Formula  Symmetry  System  Functional  Result
Sb4Te  C2/m  (100) face  r2SCAN+D4  electron work function 4.61 eV
ScSbO4  Pnc2  -  r2SCAN+rVV10  density 5.54 g/cm³; cohesive energy 5.69 eV atom⁻¹
Ba2LaYPd4  Pmm2  -  r2SCAN  bulk modulus B 32 GPa
Ni2Ta3Hf  Fmm2  -  r2SCAN  bulk modulus B 206 GPa
GaONH2  P2  -  r2SCAN+rVV10  average volume per atom 8.4 Å^3/atom
orthorhombic zinc silicon nitride  Pna21  N-site C  r2SCAN, against HSE06's band edges  depth of the donor charge transition level from the CBM 4.03 eV; acceptor ionization energy 1.86 eV; ionisation energy of the defect's deepest level with respect to the closer band edge 1.86 eV; acceptor-related photoluminescence band maximum ħω_max 2.37 eV; classical carrier capture barrier ΔE_b 2.29 eV
TlMg13Te7Se7  R3  -  HSEsol  formation energy with respect to competing phases 81 meV atom⁻¹
Re24W5  I-43m  -  r2SCAN  shear modulus 105 GPa; Young's modulus (Y) 287 GPa
Sn6AlBiO16  C2/m  -  r2SCAN  ΔE_f -1.85 eV atom⁻¹
Pt2GdCa  P4/mmm  (001) face  r2SCAN  E_surf 1.15 J/m^2
Na2BeSiSe4  C2  -  r2SCAN  bulk modulus B 34 GPa
ReB  Pnma  -  r2SCAN  average volume per atom 9.9 Å^3/atom
Ir3Te6S2  R-3  -  HSE06  calculated energy band gap 0.00 eV
Al2HgSiO6  P21/c  -  r2SCAN  shear modulus 65 GPa; Young's modulus (Y) 169 GPa
Ta3TiO6  R-3  -  r2SCAN  magnetic moment per atom 0.00 μ_B/atom
Tl2WO4 (thallous tungstate)  C2  -  r2SCAN  shear modulus 10 GPa; Young's modulus (Y) 27 GPa